Computed values

Within r2SCAN+rVV10, CsBaBi (Pnma) is found to have a calculated dE_g/d ln V of -2.61 eV, a bandgap shift per unit pressure of 155.6 meV per GPa and a calculated volume deformation potential of the minimum direct band gap of -2.61 eV.
Within scattering in proportion to the density of states in r2SCAN with spin-orbit coupling, Sr2CaMgSn2 (P-4m2) (temperature: 600) is found to have a thermopower of the undoped material at 600 K with DOS-proportional scattering of 126 μV K⁻¹.
RaSrAs2 (P63/mmc) was studied in r2SCAN+rVV10, where its theoretical density equals 5.48 g/cm³, its ΔE vs. competing phases equals 7 meV/atom and its E_coh per atom equals 3.65 eV per atom.
PtGaGe (F-43m) was studied in DFT-r2SCAN, where its theoretical density equals 10.55 g/cm³, its ΔE vs. competing phases equals -1 meV/atom, its E_coh per atom equals 4.62 eV per atom and its electronic density of states at the Fermi level N(EF) equals 0.31 per eV per atom.
Within DFT-HSE06, ThCoBi (F-43m) is found to have a calculated band-gap energy of 1.1 eV.
K2CuBi (Cmcm) was studied in r2SCAN+rVV10, where its wavenumber of the lowest optical phonon at the Γ point equals -30 1/cm and its maximum zone-center phonon frequency with LO-TO splitting equals 225 1/cm.
Within DFT-PBEsol, SrRh3Ga2 (P6/mmm) is found to have a logarithmic average phonon frequency ω_log of 10.4 meV, a λL (clean limit) of 49 nm, a ξ_clean of 188 nm, a superconducting gap anisotropy on the Fermi surface of 164 % and a λep⟨(ħω)²⟩ of 106 meV².
Within DFT-r2SCAN, SnTaS2 (P63/mmc) is found to have a theoretical density of 7.18 g/cm³, a ΔE vs. competing phases of 2 meV/atom, an E_coh per atom of 5.23 eV per atom and an electronic density of states at the Fermi level N(EF) of 0.25 per eV per atom. When SnTaS2 (P63/mmc) is measured, the density is 7.31 g/cm³ (density from cell, neutron powder diffraction).
Within DD-r2SCANH with spin-orbit coupling, LaTiNbO6 (Pna21) is found to have a calculated band-gap energy of 4.9 eV.
Within DFT-PBE, Li5RuRhSi3 (I-4m2) is found to have a theoretical density of 3.35 g/cm³, a ΔE vs. competing phases of 105 meV/atom, an E_coh per atom of 3.77 eV per atom and an electronic density of states at the Fermi level N(EF) of 0.27 per eV per atom.
Within rev-vdW-DF2, Sb2SeI (R-3m) is found to have a magnetic moment per atom of 0.0 μB per atom.
NaC4N3 (R-3c) was studied in DFT-r2SCAN, where its static dielectric constant κ equals 4.
RbCu3Br4 (I222) was studied in r2SCAN+rVV10, where its static dielectric constant κ equals 8.
Within r2SCAN+rVV10, XeO2F2 (Cmcm) is found to have a mean atomic volume of 16 A^3/atom.
Within r2SCAN, of the electrons alone, at long wavelengths, Na2Be3Al2F14 (P-1) is found to have a birefringence magnitude of 0.011 and a refraction index of 1.300.
Within r2SCAN+rVV10, K2PtBr4 (P4/mmm) is found to have a mh* along the heaviest direction of 8.11 m₀, a splitting between the top two valence bands at the VBM of 0.13 eV, a minimum CB to CB+1 separation ΔE_min around the CBM of 3.72 eV, a smallest energy separation to the next band among states near the valence band maximum of 0.00 eV, a highest conduction- or valence-band effective mass m* in any direction of 8.11 m₀ and a DOS effective mass (electron or hole, whichever is larger) of 6.84 m₀.